Calculated properties

PBEsol run on single Ru adatom on 2 ML pseudomorphic Au/Ru(0001) (remark: the same calculation in r2SCAN+rVV10 missed its lab check on metal adatoms; the adatom is metastable, as it's lower once it enters or rearranges the surface; the added element's arrangement is assumed) finished: atomic adsorption energy with respect to the isolated atom (negative means binding) = -3.662 eV